| formula | space group | case | functional | work function [eV] |
|---|---|---|---|---|
| MgCu2In intermetallic | - | (110)-oriented film, thickness of about 11 Å, with substitution of the outermost Cu by Au | PBEsol | 4.2 |
| lanthanum gold arsenide LaAuAs | P6_3/mmc, hexagonal | (11-20) facet, d_slab = 6.6 Å | r2SCAN | 3.6 |
| Fe3Pt2Pd intermetallic | P2/m, monoclinic | (001) facet, d_slab = 6.5 Å | PBEsol | 5.1 |
| zirconium indium nitride Zr2InN | R-3m, rhombohedral | (11-20) facet, d_slab = 4.9 Å | HSE12s | 3.5 |
| plutonium (001) surface | Fddd, orthorhombic | d_slab = 10.5 Å | r2SCAN | 3.5 |
| Pt3Ag5 intermetallic | P4/mmm, tetragonal | (110) facet, d_slab = 5.9 Å | HSE06 | 4.6 |
| hafnium ruthenium nickel silicide HfRuNiSi2 | I-4m2, tetragonal | (100) facet, d_slab = 5.7 Å | r2SCAN | 4.6 |
| Ag5Cu intermetallic | - | (010)-oriented film, t_film ≈ 8 Å, surface ∥ parent {11-20}_hex, Cd replacing the outermost Ag | BEEF-vdW | 4.1 |
| AuAsTe (100) surface | P-1, triclinic | d_slab = 11.8 Å | PBEsol | 4.8 |
| Zr4PtGa intermetallic | P4/mcc, tetragonal | (101) facet, d_slab = 8.4 Å | HSE06 | 3.6 |
| Hf3Pd2In3 | P-62m | (10-10) surface, 19.3 Å film | AM05 | 3.8 |
| Sn6S2SeTe3 | C2/m | (010) surface, 19.3 Å film | HSE06 | 4.2 |